Simulation summary

[r2SCAN ΔSCF on r2SCAN+rVV10 geometries] amorphous SiO2 with 4.1 OH per nm², surface O atom (bonded to Si, and to N of the adsorbate; 1.1 Å below the adsorbate-free surface's top heavy atom) beside adsorbed atomic N, coverage 0.69 per nm² (remark: its lab check passed, but had no case like this; one small patch, and a learned potential made the glass; the surface is metastable, as it has a lower form; a bond of the surface opens): O 1s binding energy (referenced to the vacuum level of the adsorbate-free surface, calibrated to one measured line) = 539.26 eV, O 1s chemical shift referenced to the substrate's own O 1s line = 1.05 eV, ΔBE_initial(O 1s) vs. substrate peak = 1.42 eV, final-state contribution to the O 1s core-level shift relative to the substrate peak = -0.37 eV
[HSE06 ΔSCF on r2SCAN+rVV10 geometries] clean m-HfO2(001), surface O atom (bonded to 2 Hf, and to Al of the adsorbate; 0.1 Å above the adsorbate-free surface's top heavy atom; one of 2 alike) beside reacted AlMe2(OiPr) (split into C4H10AlO (on Hf and O) and CH3 (on Hf)), coverage 0.95 per nm² (remark: its lab check passed, but had no case like this; the surface is metastable, as it has a lower form; other products may be lower): O 1s binding energy (referenced to the vacuum level of the adsorbate-free surface, calibrated to one measured line) = 536.12 eV, O 1s chemical shift referenced to the substrate's own O 1s line = 0.07 eV